Simulation summary

compound	symmetry	case	theory	remark	result
B3Ga2N3P2	I-4m2	-	DFT (r2SCAN)	doubtful	real refractive index (589 nm) 2.502; k at 589 nm 0.365
Na2SnSeTe	P21/m	-	hybrid DFT (HSE06)	-	real refractive index (589 nm) 3.138; k at 589 nm 1.452; real refractive index (193 nm) 1.624; k at 193 nm 1.613
Ba3In2O6	I4/mmm	-1.6% (001) biaxial strain	hybrid DFT (HSE06)	-	real refractive index (589 nm) 2.020; k at 589 nm 0.000; real refractive index (193 nm) 2.311; k at 193 nm 0.361
V2Sn	Cmcm	-	DFT (PBEsol)	doubtful: the cells may differ in a second way, such as a distortion that only some of them made, so their differences needn't come from the stated change	real refractive index (589 nm) 4.039; real refractive index (193 nm) 1.682; k at 193 nm 2.514
Fe3CoN4	P-43m	-	DFT (r2SCAN)	doubtful: two programs disagree under PBEsol	real refractive index (589 nm) 2.965; k at 589 nm 4.505; k at 193 nm 1.716
hexagonal B2Mg	-	-	DFT (r2SCAN)	doubtful	real refractive index (589 nm) 1.009
AlAu10GaSr2	P-4m2	-	DFT (PBEsol)	doubtful	real refractive index (589 nm) 2.348; k at 589 nm 3.776; real refractive index (193 nm) 1.341
Ti2Rh2ZnCu	C2/m	-	DFT (r2SCAN)	doubtful: two programs disagree under PBEsol	real refractive index (589 nm) 3.567
Ag2HgSnS3Se	Cm	-	DFT (PBEsol)	-	real refractive index (589 nm) 2.878; real refractive index (193 nm) 2.032; k at 193 nm 1.806
NbRh6Ta	P4/mmm	-4.5% (001) biaxial strain	DFT (r2SCAN)	doubtful: two programs disagree under PBEsol	real refractive index (589 nm) 5.055
Au5Pd4	C2/m	-	DFT (PBEsol)	doubtful	real refractive index (589 nm) 2.126
Ge4NdRh6	P-6m2	under an applied pressure of 16 GPa	DFT (PBEsol)	doubtful	real refractive index (589 nm) 3.512; k at 589 nm 3.102